Computed values

Within HSE06+D3(BJ), a two-dimensional structure of NiSe in R-3m, rhombohedral (2 layers) is found to have a calculated band gap of 0.00 eV.

Within N12, the (0001) surface plane of Pt6Y2P in R-3m, rhombohedral (11.3 Å film) is found to have a work function of 4.43 eV.

Within r2SCAN+SOC, the (100) surface plane of Cu2Pt2Y in I4/mmm, tetragonal (5.6 Å film) is found to have a work function of 3.82 eV.

Within PET-OMat-S (machine-learned potential), a neutral interstitial N atom (N_{i}) in Pd2Ca3 in P4/mbm, tetragonal (30-atom cell, Pd-rich) is found to have a formation energy of -1.32 eV.

The (100) surface of FeIr2 in C2/m (4.7 Å film) was studied in PBEsol (remark: not the ground state), where its surface energy equals 3.20 J/m2.

Within MACE-MPA-0 (machine-learned potential), Ta2Zr4Si5 in C2/m, monoclinic is found to have a volume of 19.4 Å³/atom.

TaNbIr4 in P1 was studied in LDA, where its density of states within about 0.4 eV of the Fermi level equals 0.680 states/eV per atom.

Sb incorporated on the Sn sublattice (Sb_{Sn}) (site 3 of 3) in Sn2CuAu in P-1, triclinic (1 in 12) was studied in optPBE-vdW, where its density of states within about 0.4 eV of the Fermi level equals 0.378 states/eV per atom.